Simulation summary

At the PBEsol level, a neutral vacancy on the In sublattice (VIn) (site 1 of 2) in In₂S₃ [Fddd] (40-atom cell, S-rich) (remark: doubtful: the cell isn't fully relaxed) shows an E_f of 3.69 eV.
At the PET-MAD-S 1.6 (machine-learned potential) level, SrCu₂In₅(001) surface [C2/m] (8.1 Å film) shows an E_surf of 0.73 J m-2.
According to HSE06, a film with its surfaces parallel to the (110) planes of CaPtZn₃ (about 10 Å thick ({112} on the underlying tetragonal axes), with La for the outermost Ca) has a calculated band gap of 0.00 eV.
According to PBEsol, K₂NiO₂ [I4/mmm] has a largest on-site spin moment of 1.217 μB.